First-principles data

When the dissociation of adsorbed (CH3)2NNH2 to adsorbed CH3N(CH2)NH2 and H on Rh(111) with 1.9 preadsorbed acetylacetonate ligands per nm² (1.57 nm² cell, acac: acetylacetonate) is calculated with harmonic transition-state theory on optB88-vdW//rev-vdW-DF2 (remark: the same calculation in rev-vdW-DF2 missed its lab check on clean surfaces' barriers; the barrier may be too high, as the path starts above the reactants' lowest state; any barrier to entering the layer is left out; may be too fast, as any rise to the separated fragments isn't counted), the log10(reaction probability per collision from the gas) at 300 °C, site blocking by the layer ignored is 0.0. We ran r2SCAN on P trapped at a vacancy of Al in Ni2Al3 (P-3m1) (the lowest of the inequivalent Al sites, P next to 5 Ni and 6 Al) (remark: not checked against measurements; includes the vacancy's move to another kind of site) and found that its interstitial P–vacancy binding energy without zero-point correction (positive = attractive) is 3.62 eV and its Eb of interstitial P to the vacancy (with ZPE, Eb > 0 for attraction) is 3.63 eV. We ran HISS on the complex formed by substitutional germanium on the silicon site and substitutional boron on the silicon site in α-quartz silicon dioxide (P3_221, trigonal) (total magnetic moment 1 μB for q = 0 and 0 μB for q = -1) (remark: this method missed its lab check) and found that its (0/-1) acceptor level above the valence band is 2.60 eV and its (0/-1) acceptor level below the conduction band is 6.38 eV. We ran r2SCAN with semicore states on an O atom (bonded to 1 In and 2 Ga at 1.88 to 2.15 Å) in amorphous In-Ga mixed oxide with a molar In-to-Ga ratio of 1:2 (pristine, quenched model 3) (remark: such values missed their lab check; a learned potential made the glass; the sign means little, as η is near 1) and found that its ¹⁷O C_Q is 5.03 MHz. When interstitial O in amorphous Ga-Zn oxide (Ga:Zn = 2:1) (at a site where it rests at charge 0 as a peroxide ion, with O bonded to Ga at 1.90 Å, and O bonded to Zn at 2.05 Å, Zn at 2.08 Å, Ga at 2.19 Å, Fermi level at the conduction band minimum, against ½O2) is calculated with HSE06 (relaxed in HSE06) (remark: a learned potential made the glass; not checked against measurements, and a related check on crystals missed; one site in one model), the defect formation energy E^f[X^q] for q = 0 is 0.85 eV. We ran PBEsol on HSE06 geometries on the complex formed by substitutional tungsten on the hafnium site and substitutional aluminum on the hafnium site in m-hafnia (charge -2, spin 3/2, about C1 symmetry, nucleus: Hf with 7 O at 2.02 to 2.27 Å, 3.36 Å from the atom with the most spin) and found that its integrated spin magnetization in the atom's Voronoi volume is 0.020 electrons. When aqueous-phase scission of the aluminum–nitrogen bond in AlF2(H2O)-NHAl(OH)2(H2O) (a molecular model for AlN) by the F⁻ ion (explicit solvation by 3 further H2O, 1 mol dm⁻³ etchant, mechanism in which the metal first coordinates the new ligand) is calculated with PBE0-D3(BJ)/SMD//B3LYP-D4 (remark: this method missed its lab check; the change with temperature is unreliable; the metal has fewer neighbors than in many solids, so may react far more easily than its film; the metal may hold too few waters; ωB97M-V's barriers on metals are below measured ones; forms with a further bridge, which can be much lower, were left out), the log10 of the reaction rate per bond in 1/s from the Eyring equation at 80 °C with 1 M etchant is 6.9. We ran r2SCAN+rVV10 on the reaction Si-Si + HCl → Si-Cl + H-Si of one molecule with one Si-Si bond in amorphous SiOₓ with x = 1.75 (modelled as Si40O70) (at one 2.3 Å bond picked for a low product, with the attacked Si bonded to 3 O and 1 Si, and the leaving Si to 3 O and 1 Si at angles of 110°, 110° and 111° to the bond, at the transition state) (remark: the glass is a bond-switching model; other bonds change too; the highest of 2 saddles) and found that its imaginary vibrational frequency with the remaining glass atoms frozen is 386 cm-1, its distance between the attacked and leaving Si atoms is 2.67 Å, its r(Si_attacked–Cl_molecule) is 3.13 Å, its separation of the migrating hydrogen from the molecule-derived chlorine is 2.11 Å and its leaving Si–transferred H separation is 1.61 Å. We ran G0W0@ωB97X-D3(BJ)//ωB97X-D3(BJ) on gaseous SeEtCl (name: chloro(ethyl)selenium) and found that its ionisation energy of occupied level 7, counted from the highest, degenerate levels grouped is 14.1 eV, its ionisation energy of occupied level 8, counted from the highest, degenerate levels grouped is 15.3 eV, its ionisation energy of occupied level 9, counted from the highest, degenerate levels grouped is 16.3 eV and its ionisation energy of occupied level 10, counted from the highest, degenerate levels grouped is 19.9 eV. When N2H4* → 2 NH2* on Cl-precovered Ir(111) (7.8 Cl/nm²) (slab cell with a surface area of 1.03 nm²) is calculated with RPBE//rev-vdW-DF2 (remark: not checked against measurements; the layer rearranges into a higher form than its reference, and a lower one may exist; the search may have missed a lower arrangement of the layer), the ΔE of reaction with adsorbates at infinite separation is 0.39 eV. We ran DD-PBE0 on HSE06 geometries on Se on Si's site next to interstitial O in diamond cubic Si (Fd-3m) (charge +1, spin 1/2, about Cs symmetry, nucleus: O with 2 Si at 1.60 to 1.64 Å, part of the defect, 3.86 Å from the atom with the most spin) (remark: probably depends on the cell's size) and found that its Fermi contact hyperfine coupling a_iso of ¹⁷O is -0.31 MHz, its ¹⁷O dipolar hyperfine coupling T (A∥ = a_iso + 2T) is -1.02 MHz, its e²qQ/h for ¹⁷O is -5.08 MHz and its integrated spin magnetization in the atom's Voronoi volume is 0.007 electrons. We ran r2SCAN+rVV10 with HSE06 band edges on Be on Pb's site in galena (PbS) (Fm-3m) (with the pure elements as reservoirs) (remark: not checked against measurements) and found that its defect formation energy at mid-gap is 0.14 eV and its defect charge state q (EF at midgap) is 0.00 e. When substitutional rhodium on the gallium site in gallium(III) phosphide (ground-state configuration in each charge state) is calculated with DD-r2SCAN (remark: the spin is unsure; not checked against measurements), the algebraically smallest eigenvalue of Pij, the elastic dipole tensor, in the 0 charge state (positive if the crystal expands) is -8.3 eV, the intermediate eigenvalue of the elastic dipole tensor in charge state 0 (positive for lattice expansion) is -7.7 eV and the largest principal value of the elastic dipole tensor in charge state 0 (positive for lattice expansion) is 6.5 eV. When an O atom (bonded to 2 Ga and 1 Zn; 2.82 Å from the defect) at an O vacancy holding two H (charge +2; as one H on metal and a hydroxyl; the missing O was bonded to 1 Ga and 3 Zn; nearest metals Zn at 1.7 Å, Zn at 2.0 Å, Zn at 2.9 Å, Ga at 3.0 Å and Zn at 3.1 Å) in amorphous Ga-Zn mixed oxide with a molar Ga-to-Zn ratio of 1:2 is calculated with r2SCAN (remark: not checked against measurements; a learned potential made the glass; includes a lasting rearrangement of the glass; without the cell's charged background, about 0.2 eV higher per unit of positive charge; with the core hole its sign may differ), the initial-state O 1s core-level shift (CLS) from the mean O binding energy in the defect-free film is -0.13 eV and the O 1s binding energy shift in the initial-state approximation, relative to the same atom without the defect is 0.09 eV. We ran HSE06 on V_C near the interface of SiO2 on the 4H polytype of SiC, (1-100) face (1.2 Å inside the 4H-SiC as measured from interface 2, site with 4 bonds to Si) (remark: one site in one model) and found that its total spin moment in charge state -1 is 1 Bohr magnetons, its smallest Si-Si interatomic distance across the vacant site (charge state -1) is 2.43 Å and its highest Hirshfeld atomic spin density, on Si, q = -1 is 0.19 Bohr magnetons. When the complex formed by a vacancy on the nitrogen sublattice and substitutional indium on the gallium site in gallium(III) nitride (charge 0, spin 1/2, about Cs symmetry, nucleus: N with 4 Ga at 1.94 to 1.95 Å, 5.05 Å from the atom with the most spin, mean of 2 alike) is calculated with HSE06, the principal component of A(¹⁴N) with the smallest absolute value is 19.2 MHz, the ¹⁴N principal hyperfine coupling constant (middle by magnitude) is 19.3 MHz, the A(¹⁴N) principal value (largest in magnitude) is 24.9 MHz and the core-polarization contribution to the ¹⁴N isotropic hyperfine coupling constant is -1.52 MHz. When the complex formed by a vacancy on the oxygen sublattice and substitutional calcium on the zirconium site in m-zirconium dioxide (charge +1, spin 1/2, on the O site with 3 Zr at a mean 2.09 Å, about C1 symmetry, nucleus: O with 4 Zr at 2.15 to 2.27 Å, 2.73 Å from the atom with the most spin) is calculated with DD-PBE0 on HSE06 geometries (remark: this charge is never the stable one), the Fermi contact hyperfine coupling a_iso of ¹⁷O is -3.87 MHz, the ¹⁷O dipolar hyperfine coupling T (A∥ = a_iso + 2T) is -3.88 MHz, the e²qQ/h for ¹⁷O is -0.84 MHz and the integrated spin magnetization in the atom's Voronoi volume is 0.019 electrons. We ran LAK with a full core hole on r2SCAN geometries on an O atom (neighbours In at 2.18 Å (which has 5 O), In at 2.26 Å (6 O), In at 2.28 Å (6 O), In at 2.32 Å (5 O); 2.53 Å from the defect) at an O vacancy (charge +2; the missing O was bonded to 4 In; nearest metals In at 2.3 Å, In at 2.4 Å, In at 2.6 Å, In at 2.7 Å and Ga at 3.3 Å) in amorphous In-Ga-Zn oxide (In:Ga:Zn = 3:2:1) (remark: such values missed their lab check; a learned potential made the glass; the structure isn't a minimum in HSE06) and found that its O K-edge onset energy relative to that of the same atom in the defect-free cell is -0.21 eV and its shift of the intensity-weighted mean energy of the O K-edge absorption vs. the same atom with the defect absent is 0.03 eV. We ran PBEsol on a single W adatom on bare rutile TiO2(110) (unreacted with the surface) (remark: the same calculation in r2SCAN+rVV10 missed its lab check; rests on an intact structure that is metastable against reacting with the surface; depends on the slab's thickness) and found that its Eb = E_slab + E_atom − E_slab+atom is 4.64 eV. We ran RPBE + a Boltzmann size-effect model on Lu2Au2In (P4/mbm, tetragonal) (J ⟂ [001] within the (110) surface plane, single crystal, Fuchs-Sondheimer-type diffuse surfaces with p = 0) (remark: not checked against measurements; its bulk resistivity comes from a calculation that missed its lab check; the phonons aren't converged; the lattice has imaginary phonons at 295 K in one or more functionals) and found that its ρ(295 K) of a square wire, w = h = 5 nm is 97.0 micro-ohm cm, its ρ(295 K) of a square wire, w = h = 10 nm is 76.5 micro-ohm cm and its ρ(295 K) of a square wire, w = h = 20 nm is 65.5 micro-ohm cm. We ran HISS on a near-interfacial V_Si center in a Si3N4-on-Si(111) stack (0.7 Å into the Si from interface 1, at a site bonded to 1 N + 3 Si, Fermi level at the VBM of Si, against Si) (remark: one site in one model; the defect moves or rebonds away from this site; includes a wider rearrangement of the stack; not checked against measurements) and found that its E^f (q = +2) is 3.06 eV and its E^f (q = +1) is 3.62 eV. When the third transition state in the aqueous cleavage of the Ti-N bond of Ti(NH2)3-NHTi(NH2)3 (a cluster model of a nitrogen-rich nitride of Ti) by HO2⁻ (keeping its O-O bond) (3 further explicit waters, etchant at 1 mol/L, a path on which the metal first binds the new group; at this point: H transfer) is calculated with B3LYP-D4/C-PCM, the r(Ti–N_leaving) is 2.136 Å and the absolute value of the imaginary frequency is 865 cm-1. We ran binary-encounter-Bethe (BEB) theory on G0W0 levels//ωB97X-D3(BJ) on gaseous Si(CF3)4 (name: tetrakis(trifluoromethyl)silane) (remark: not checked against measurements) and found that its k_ion (Maxwellian electrons, kBT = 2 eV) is 4.5e-17 m³/s, its k_ion (Maxwellian electrons, kBT = 3 eV) is 7.6e-16 m³/s, its k_ion (Maxwellian electrons, kBT = 5 eV) is 9.3e-15 m³/s and its k_ion (Maxwellian electrons, kBT = 10 eV) is 8.1e-14 m³/s. We ran r2SCAN+rVV10 on perovskite-phase CaTiO3 with 1 indium and 1 niobium co-substituted for titanium in every 8 formula units (minimum-energy configuration among those sampled, fully optimized, P1 symmetry, a ≤ b ≤ c in pseudocubic notation) (remark: not checked against measurements; includes local shifts around the defects) and found that its mean polar off-centring of titanium along the a axis is 0.019 Å, its avg. Ti polar shift ∥ b is 0.042 Å and its average Ti polar off-centering along c is 0.068 Å.